DFT results

| formula | symmetry | theory | ΔH_f [eV/atom] |
|---|---|---|---|
| orthorhombic Tl2TeS2 | Cmc21 | HSEsol | -0.2 |
| monoclinic CrLa2OI6 | P21/m | r2SCAN+U | -1.7 |
| NaSrIrH6 | F-43m | DFT (r2SCAN) | -0.7 |
| hexagonal potassium niobium hydride K2NbH6 | P-62m | DFT (r2SCAN) | -0.2 |
| hexagonal europium iridium boride EuIr6B4 | P6/mmm | DFT (r2SCAN) | -0.4 |
| Co2F5 | C2 | r2SCAN+U | -2.2 |
| Na2BaSe2 | Cmc21 | r2SCAN+rVV10 | -1.7 |
| monoclinic Hf2GeO6 | C2/c | DFT (r2SCAN) | -3.1 |